DFT results

formula, case, theory, remark, result
"SiH(NMe2)3 adsorbed on hydroxylated α-Al2O3(0001), with 15.3 bridging OH per nm²", "coverage 0.73 per nm², intact", r²SCAN+rVV10, -, "surface preparation energy (distortion to the adsorption geometry) 0.07 eV; E_def(adsorbate) 0.38 eV; interaction term of the adsorption energy, with adsorbate and surface in their deformed geometries -1.32 eV; nonlocal dispersion component of E_ads -0.61 eV"
XeF2/Si(100)-(2×1)-F (one F bonded to each dimer atom), "intact molecule, surface coverage 0.85 nm^-2", r²SCAN+rVV10, "at best metastable, as a reacted form is lower in r2SCAN+rVV10", "surface preparation energy (distortion to the adsorption geometry) 0.01 eV; E_def(adsorbate) 0.04 eV; interaction term of the adsorption energy, with adsorbate and surface in their deformed geometries -0.71 eV; nonlocal dispersion component of E_ads -0.22 eV; ΔZPE of adsorption 0.01 eV; ω_max of the adsorbate (harmonic) 549 cm^-1"
"CHF3 adsorbate on hydroxylated monoclinic HfO2(-111) with surface densities of 2.3 nm⁻² terminal OH, 2.3 nm⁻² bridging OH and 2.3 nm⁻² H2O", "intact molecule, surface coverage 0.76 nm^-2", r²SCAN+rVV10, -, "surface preparation energy (distortion to the adsorption geometry) 0.05 eV; E_def(adsorbate) 0.04 eV; interaction term of the adsorption energy, with adsorbate and surface in their deformed geometries -0.69 eV; nonlocal dispersion component of E_ads -0.23 eV; ΔZPE of adsorption 0.02 eV; ω_max of the adsorbate (harmonic) 3176 cm^-1"
"trimethyl(pyrrolidino)silane adsorbed on dried amorphous SiO2, with strained, exposed Si and 1.4 free OH per nm²", "intact molecule, surface coverage 0.69 nm^-2", r²SCAN+rVV10, "one small patch, and a learned potential made the glass; the surface is metastable, as it has a lower form", "surface preparation energy (distortion to the adsorption geometry) 1.32 eV; E_def(adsorbate) 0.48 eV; interaction term of the adsorption energy, with adsorbate and surface in their deformed geometries -3.71 eV; nonlocal dispersion component of E_ads -0.62 eV"
SiMe2(NMe2)2 adsorbed on bare Ru(0001), "intact molecule, surface coverage 0.99 nm^-2", r²SCAN+rVV10, -, "surface preparation energy (distortion to the adsorption geometry) 0.17 eV; E_def(adsorbate) 0.74 eV; interaction term of the adsorption energy, with adsorbate and surface in their deformed geometries -2.98 eV; nonlocal dispersion component of E_ads -1.06 eV"
NF3 adsorbed on bare NiAl(110), "coverage 1.08 per nm², intact", r²SCAN+rVV10, "at best metastable, as a reacted form is lower in r2SCAN+rVV10", "surface preparation energy (distortion to the adsorption geometry) 0.00 eV; E_def(adsorbate) 0.00 eV; interaction term of the adsorption energy, with adsorbate and surface in their deformed geometries -0.17 eV; nonlocal dispersion component of E_ads -0.13 eV; ΔZPE of adsorption 0.01 eV; ω_max of the adsorbate (harmonic) 1036 cm^-1"
"AlMe3 adsorbed on Ge(100)-(2×1), with one H on each dimer atom", "coverage 0.78 per nm², intact", r²SCAN+rVV10, -, "surface preparation energy (distortion to the adsorption geometry) 0.04 eV; E_def(adsorbate) 0.06 eV; interaction term of the adsorption energy, with adsorbate and surface in their deformed geometries -0.68 eV; nonlocal dispersion component of E_ads -0.31 eV"
HfCp(NMe2)3 adsorbed on β-Si3N4(0001) with 6.0 OH and 6.0 NH per nm², "intact molecule, surface coverage 0.67 nm^-2", r²SCAN+rVV10, "the surface is metastable, as it has a lower form; at best metastable, as a reacted form is lower in r2SCAN+rVV10", "surface preparation energy (distortion to the adsorption geometry) 0.42 eV; E_def(adsorbate) 0.20 eV; interaction term of the adsorption energy, with adsorbate and surface in their deformed geometries -1.63 eV; nonlocal dispersion component of E_ads -0.62 eV"
"NH/hydroxylated anatase TiO2(001), terminal OH density 4.7 nm⁻²", "intact molecule, surface coverage 0.78 nm^-2", r²SCAN+rVV10, "the real surface's reconstruction is left out; at best metastable, as a reacted form is lower in r2SCAN+rVV10", "surface preparation energy (distortion to the adsorption geometry) 1.94 eV; E_def(adsorbate) 0.01 eV; interaction term of the adsorption energy, with adsorbate and surface in their deformed geometries -3.57 eV; nonlocal dispersion component of E_ads -0.11 eV; ΔZPE of adsorption 0.24 eV; ω_max of the adsorbate (harmonic) 3465 cm^-1"
"OH adsorbed on GaN(0001), with OH on three in four of the top Ga atoms and H2O on the rest", "coverage 0.95 per nm², intact", r²SCAN+rVV10, "a self-trapped state could be lower; the gap nearly closes, so it's sensitive to the cell and method; the slab has an unscreened polarization field; the surface is metastable, as it has a lower form; at best metastable, as a reacted form is lower in r2SCAN+rVV10; a bond of the surface opens", "surface preparation energy (distortion to the adsorption geometry) 2.14 eV; E_def(adsorbate) 0.01 eV; interaction term of the adsorption energy, with adsorbate and surface in their deformed geometries -2.83 eV; nonlocal dispersion component of E_ads -0.17 eV; ΔZPE of adsorption 0.15 eV; ω_max of the adsorbate (harmonic) 3818 cm^-1"
NH3 on the TiN(111) surface with a full monolayer of F substituting for the next N layer, "intact molecule, surface coverage 1.08 nm^-2", r²SCAN+rVV10, an idealized termination, "surface preparation energy (distortion to the adsorption geometry) 0.04 eV; E_def(adsorbate) 0.00 eV; interaction term of the adsorption energy, with adsorbate and surface in their deformed geometries -0.20 eV; nonlocal dispersion component of E_ads -0.10 eV; ΔZPE of adsorption 0.03 eV; ω_max of the adsorbate (harmonic) 3589 cm^-1"